First-principles data

formula  symmetry  system  theory  result
MoS2  -  sheet, +4.5% biaxial strain in its plane  PET-MAD-S 1.6 (machine-learned potential)  ΔE vs. the undeformed cell 56.65 meV atom⁻¹; avg. in-plane σ2D (tension > 0) 6.216 N/m
rhombohedral ordered Ga0.6Al0.4P0.6As0.4  R3m, #160  sheared by +4.5% between the [0001] and [1-100] axes  GFN1-xTB (tight binding)  ΔE vs. the undeformed cell 4.170 meV atom⁻¹; shearing stress 1.311 GPa
trigonal Bi5SbSe2Te7  P3m1, #156  +1% (0001) biaxial strain  PET-OMat-S+D3(BJ) (machine-learned potential)  ΔE vs. the undeformed cell 1.028 meV atom⁻¹; ⟨σ∥⟩ (tension positive) 0.508 GPa
InSb3Se2Te4  -  2D sheet, +1.5% in-plane uniaxial strain perpendicular to the shortest lattice vector, other dimensions fixed  PET-OMat-S (machine-learned potential)  ΔE vs. the undeformed cell 1.274 meV atom⁻¹; uniaxial stress as force per unit width (positive for tension) 0.835 N/m
tetragonal Cu2GaMnSe4  I-4, #82  +0.8% (001) biaxial strain  PET-OMat-S (machine-learned potential)  ΔE vs. the undeformed cell 0.459 meV atom⁻¹; ⟨σ∥⟩ (tension positive) 0.409 GPa
monoclinic B3Ni4  -  +1% (001) biaxial strain  MACE-MPA-0 (machine-learned potential)  ΔE vs. the undeformed cell 2.122 meV atom⁻¹; ⟨σ∥⟩ (tension positive) 3.931 GPa
orthorhombic Hg2Te3Zn  Imm2, #44  uniaxially strained by +3% along [010]  Stillinger-Weber (force field)  ΔE vs. the undeformed cell 3.996 meV atom⁻¹; stress along the uniaxial loading direction (positive for tension) 1.374 GPa
AgZn2GaO4  P2/m  +2.4% uniaxial strain along [001]  PET-OMat-S (machine-learned potential)  ΔE vs. the undeformed cell 2.361 meV atom⁻¹; stress along the uniaxial loading direction (positive for tension) 2.793 GPa
monoclinic ordered Mg0.5Zn0.5SiN2  P21, #4  uniaxially strained by -3% along [001]  MACE-MPA-0 (machine-learned potential)  ΔE vs. the undeformed cell 7.784 meV atom⁻¹; stress along the uniaxial loading direction (positive for tension) -7.809 GPa
tetragonal C3Si2Sn  I-4m2, #119  ε_biax = +2.4% in the (001) plane, all other strains zero  MACE-MPA-0+D3(BJ) (machine-learned potential)  ΔE vs. the undeformed cell 17.04 meV atom⁻¹; ⟨σ∥⟩ (tension positive) 9.071 GPa
rhombohedral MoNa2O6Re  R-3, #148  sheared by +3.6% between the [1-100] and [0001] axes  SevenNet-0 (machine-learned potential)  ΔE vs. the undeformed cell 1.458 meV atom⁻¹; shearing stress 1.201 GPa
MgGeO3  C2/m  -1% biaxial strain in the (001) plane  PBEsol  ΔE vs. the undeformed cell 2.174 meV atom⁻¹; ⟨σ∥⟩ (tension positive) -2.859 GPa
rhombohedral MoRu11  R32, #155  ε = +1% along [1-100], all other strain components zero  PET-OMAD-S (machine-learned potential)  ΔE vs. the undeformed cell 2.275 meV atom⁻¹; stress along the uniaxial loading direction (positive for tension) 5.347 GPa
BaCaHfZrO6  I-4  +0.5% biaxial strain in the (100) plane  r2SCAN  ΔE vs. the undeformed cell 0.628 meV atom⁻¹; ⟨σ∥⟩ (tension positive) 1.693 GPa
monoclinic N8Si5Zr  Pm, #6  +3% (010) biaxial strain  PET-OMAD-S (machine-learned potential)  ΔE vs. the undeformed cell 27.71 meV atom⁻¹; ⟨σ∥⟩ (tension positive) 12.48 GPa
CuAlCl4  P2/m  -2.4% uniaxial strain along [100]  PET-OMat-S+D3(BJ) (machine-learned potential)  ΔE vs. the undeformed cell 1.147 meV atom⁻¹; stress along the uniaxial loading direction (positive for tension) -0.720 GPa